Q: What does ωB97X-D3(BJ) give for gaseous ScCl3(SMe2)⁻ (doublet, anion of: trichloro(dimethyl sulfide)scandium)?
A: The minimum Sc–Cl distance between central atom and ligand is 2.417 Å, the largest Sc–Cl separation between centre and ligand is 2.457 Å, the scandium–sulfur distance is 2.672 Å, the θ_min(Cl–Sc–Cl) is 113 °, the largest Cl–Sc–Cl bond angle is 124 ° and the smallest ∠(Cl–Sc–S) is 82 °.

Task: estimate the PBE0-D3(BJ) result for gaseous ScCl3(py) (py: pyridine).
Answer: shortest Sc-Cl distance, centre to ligand 2.299 Å, upper end of the range of central Sc to ligand Cl distances 2.309 Å, Sc-N bond distance, center to ligand 2.229 Å, IAO atomic charge at the Sc centre 1.24 e and atoms-in-molecules (AIM) charge of the central Sc atom 2.00 e

Q: What does ωB97X-D3(BJ) give for gaseous ScCl3(CO)⁺ (doublet, cation of: carbonyltrichloroscandium)?
A: The minimum Sc–Cl distance between central atom and ligand is 2.204 Å, the largest Sc–Cl separation between centre and ligand is 2.354 Å, the scandium–carbon distance is 2.475 Å, the smallest ∠(C–Sc–Cl) is 105 °, the θ_max(C–Sc–Cl) is 114 ° and the θ_min(Cl–Sc–Cl) is 68 °.